Compound  Theory  Remark  Work of separation, W_sep [J/m²]
(41-53) twin boundary in hcp ruthenium  RPBE  not checked against measurements  3.85
Σ7 (321)[-111] symmetric tilt grain boundary in fcc Rh  DFT-PBEsol  not checked against measurements  4.34
the Σ29 (520)[001] symmetric tilt grain boundary in fluorite CoSi2  RPBE  not checked against measurements; may include another fault beside the boundary; a lower structure may exist  2.51
the Σ5 (210)[001] symmetric tilt grain boundary in rutile TiO2  DFT-PBEsol  not checked against measurements; may depend on the cell's size; a lower structure may exist  1.03